Formula	Case	Method	Remark	Transition level above valence band of Al0.5Ga0.5N (+1/0) [eV]	Transition level below conduction band of Al0.5Ga0.5N (+1/0) [eV]	Transition level above valence band of GaN (0/-1) [eV]	Transition level below conduction band of GaN (0/-1) [eV]	Transition level above valence band of Al0.5Ga0.5N (0/-1) [eV]	Transition level below conduction band of Al0.5Ga0.5N (0/-1) [eV]
an N vacancy near the interface of pseudomorphic Al0.5Ga0.5N on GaN(0001)	4.2 Å into the GaN from interface 1, the Ga face, (0001), of GaN against Al0.5Ga0.5N, at a site bonded to 4 Ga	HSE	one site in one model; this method missed its lab check	3.54	0.61	3.16	0.05	3.60	0.55